{"formula": "monoclinic WO3", "sg": "P21/c", "case": "uniaxial [001] strain of +0.8%", "xc": "SevenNet-0 (machine-learned potential)", "energy difference ΔE with respect to the unstrained lattice [meV/atom]": 0.234, "uniaxial stress (tension positive) [GPa]": 0.860}
{"formula": "SnSSe", "case": "sheet, +1.5% in-plane uniaxial strain perpendicular to the shortest lattice vector", "xc": "DFT (PBE)", "energy difference ΔE with respect to the unstrained lattice [meV/atom]": 1.534, "uniaxial stress (tension positive) [N/m]": 0.871}
{"formula": "LiF2H", "sg": "R-3m", "case": "(0001) in-plane biaxial strain of +2%, no out-of-plane cell relaxation", "xc": "revPBE+D3(BJ)", "energy difference ΔE with respect to the unstrained lattice [meV/atom]": 1.758, "average in-plane stress (tensile positive) [GPa]": 1.520}
{"formula": "B1 ZnO", "case": "ε_biax = +1% in the (001) plane", "xc": "DFT (LDA)", "energy difference ΔE with respect to the unstrained lattice [meV/atom]": 1.359, "average in-plane stress (tensile positive) [GPa]": 2.311}
{"formula": "TiMoS4", "sg": "P-6m2", "case": "+0.75% uniaxial strain along [1-100]", "xc": "GFN1-xTB (tight binding)", "remark": "doubtful: it relaxed to a cell whose proportions differ from the given one's by over 8%", "energy difference ΔE with respect to the unstrained lattice [meV/atom]": 0.405, "uniaxial stress (tension positive) [GPa]": 0.899}
{"formula": "Mg7Ta", "sg": "Fm-3m", "case": "+2% uniaxial strain along [001]", "xc": "DFT (PBE)", "energy difference ΔE with respect to the unstrained lattice [meV/atom]": 0.959, "uniaxial stress (tension positive) [GPa]": 0.794}
{"formula": "NbV", "sg": "Cmmm", "case": "(010) in-plane biaxial strain of +2.4%, no out-of-plane cell relaxation", "xc": "DFT (PBEsol)", "remark": "doubtful: the smearing may have much effect on the result", "energy difference ΔE with respect to the unstrained lattice [meV/atom]": 21.80}
{"formula": "LaYTa2O8", "sg": "P2", "case": "ε_biax = +1% in the (010) plane", "xc": "DFT (PBEsol)", "energy difference ΔE with respect to the unstrained lattice [meV/atom]": 2.297, "average in-plane stress (tensile positive) [GPa]": 3.041}
{"formula": "Sn5SiGe6", "sg": "P3m1", "case": "ε_biax = -2% in the (11-20) plane", "xc": "GFN1-xTB (tight binding)", "energy difference ΔE with respect to the unstrained lattice [meV/atom]": 5.618, "average in-plane stress (tensile positive) [GPa]": -1.762}
{"formula": "FePdNi6", "sg": "P4/mmm", "case": "ε_biax = +3% in the (001) plane", "xc": "PET-OMat-S (machine-learned potential)", "energy difference ΔE with respect to the unstrained lattice [meV/atom]": 13.17, "average in-plane stress (tensile positive) [GPa]": 5.617}
{"formula": "chalcopyrite ZnGeAs2", "sg": "I-42d", "case": "uniaxial ε_[001] = -3%, ε⊥ = 0", "xc": "DFT (PBE)", "energy difference ΔE with respect to the unstrained lattice [meV/atom]": 6.469, "uniaxial stress (tension positive) [GPa]": -2.905}
{"formula": "GaAsP2", "case": "sheet, uniaxial strain εxx = -0.75%, x ∥ shortest lattice vector", "xc": "WC", "energy difference ΔE with respect to the unstrained lattice [meV/atom]": 0.462, "uniaxial stress (tension positive) [N/m]": -0.579}
{"formula": "Mo7CrN8", "sg": "P3m1", "case": "ε_biax = +1.2% in the (0001) plane", "xc": "SevenNet-l3i5 (machine-learned potential)", "energy difference ΔE with respect to the unstrained lattice [meV/atom]": 3.769, "average in-plane stress (tensile positive) [GPa]": 4.945}
{"formula": "ordered Sn0.75Si0.25", "sg": "P3m1", "case": "ε_biax = -2% in the (0001) plane", "xc": "DFT (PBE)", "energy difference ΔE with respect to the unstrained lattice [meV/atom]": 9.254, "average in-plane stress (tensile positive) [GPa]": -2.058}
{"formula": "ordered CdS0.25Se0.5Te0.25", "sg": "P3m1", "case": "ε_biax = -1% in the (0001) plane", "xc": "Stillinger-Weber (force field)", "energy difference ΔE with respect to the unstrained lattice [meV/atom]": 1.781, "average in-plane stress (tensile positive) [GPa]": -1.034}
{"formula": "RuGe2", "sg": "Cmce", "case": "ε_biax = -1% in the (001) plane", "xc": "PET-MAD-S 1.6 (machine-learned potential)", "energy difference ΔE with respect to the unstrained lattice [meV/atom]": 1.623, "average in-plane stress (tensile positive) [GPa]": -1.629}
{"formula": "GeSi2N4", "sg": "Pm", "case": "-1.2% biaxial strain in the (100) plane", "xc": "DFT (PBE)", "remark": "doubtful", "energy difference ΔE with respect to the unstrained lattice [meV/atom]": 4.334}
{"formula": "ordered PdNiSi0.5Ge1.5", "sg": "Pm", "case": "ε_biax = -1.5% in the (001) plane", "xc": "PET-OMat-S (machine-learned potential)", "energy difference ΔE with respect to the unstrained lattice [meV/atom]": 3.801, "average in-plane stress (tensile positive) [GPa]": -2.712}
{"formula": "RuNiAl2", "sg": "P4/mmm", "case": "ε_biax = -1% in the (001) plane", "xc": "PET-OMat-S (machine-learned potential)", "energy difference ΔE with respect to the unstrained lattice [meV/atom]": 2.410, "average in-plane stress (tensile positive) [GPa]": -3.012}
{"formula": "epsilon-FeSi", "sg": "P213", "case": "-1% biaxial strain in the (111) plane", "xc": "r2SCAN+rVV10", "energy difference ΔE with respect to the unstrained lattice [meV/atom]": 3.849, "average in-plane stress (tensile positive) [GPa]": -5.769}
{"formula": "ZnPbO2", "sg": "P4mm", "case": "uniaxial [100] strain of -1%", "xc": "rev-vdW-DF2", "energy difference ΔE with respect to the unstrained lattice [meV/atom]": 0.021, "uniaxial stress (tension positive) [GPa]": -0.052}
{"formula": "Mo3InSe3", "sg": "P63/m", "case": "uniaxial [11-20] strain of +1.5%", "xc": "DFT (PBE)", "energy difference ΔE with respect to the unstrained lattice [meV/atom]": 0.264, "uniaxial stress (tension positive) [GPa]": 0.308}
{"formula": "MoO2", "case": "sheet, biaxial in-plane strain ε = +4%", "xc": "RPBE", "energy difference ΔE with respect to the unstrained lattice [meV/atom]": 63.56, "mean in-plane stress (σxx + σyy)/2 (negative in compression) [N/m]": 10.20}
{"formula": "ordered In0.5Al0.5N", "sg": "P3m1", "case": "ε_biax = -1% in the (0001) plane", "xc": "PBE+D3", "energy difference ΔE with respect to the unstrained lattice [meV/atom]": 2.789, "average in-plane stress (tensile positive) [GPa]": -3.231}
{"formula": "ScTaC2", "sg": "P63/mmc", "case": "ε_biax = -0.5% in the (11-20) plane", "xc": "PET-OMat-S (machine-learned potential)", "energy difference ΔE with respect to the unstrained lattice [meV/atom]": 0.774, "average in-plane stress (tensile positive) [GPa]": -2.144}
{"formula": "CSi3", "sg": "P3m1", "case": "uniaxial [0001] strain of -1.2%", "xc": "DFT (PBEsol)", "remark": "doubtful", "energy difference ΔE with respect to the unstrained lattice [meV/atom]": 1.243}
{"formula": "Li2CdZnP2", "sg": "R3m", "case": "-4.5% uniaxial strain along [1-100]", "xc": "PET-OMat-S (machine-learned potential)", "energy difference ΔE with respect to the unstrained lattice [meV/atom]": 12.34, "uniaxial stress (tension positive) [GPa]": -5.067}
{"formula": "Hf4Co7Ge6", "sg": "Im-3m", "case": "(001) in-plane biaxial strain of -4.5%, no out-of-plane cell relaxation", "xc": "PET-MAD-S 1.6 (machine-learned potential)", "energy difference ΔE with respect to the unstrained lattice [meV/atom]": 81.50, "average in-plane stress (tensile positive) [GPa]": -23.55}
{"formula": "ordered Sn0.25Si0.25Ge0.5", "sg": "Pm", "case": "uniaxial [001] strain of -2%", "xc": "DFT (PBEsol)", "energy difference ΔE with respect to the unstrained lattice [meV/atom]": 3.777, "uniaxial stress (tension positive) [GPa]": -2.334}
{"formula": "Ti6CN5", "sg": "P2/m", "case": "+0.8% biaxial strain in the (001) plane", "xc": "GFN1-xTB (tight binding)", "energy difference ΔE with respect to the unstrained lattice [meV/atom]": 1.847, "average in-plane stress (tensile positive) [GPa]": 3.134}
{"formula": "MgSiO3", "sg": "Cm", "case": "ε_biax = +0.75% in the (100) plane", "xc": "SevenNet-0 (machine-learned potential)", "remark": "doubtful: it relaxed to a cell whose proportions differ from the given one's by over 8%", "energy difference ΔE with respect to the unstrained lattice [meV/atom]": 0.781, "average in-plane stress (tensile positive) [GPa]": 1.553}
{"formula": "TiCo6Ge6", "sg": "P6/mmm", "case": "ε_biax = -2% in the (11-20) plane", "xc": "MACE-MPA-0 (machine-learned potential)", "energy difference ΔE with respect to the unstrained lattice [meV/atom]": 12.62, "average in-plane stress (tensile positive) [GPa]": -8.008}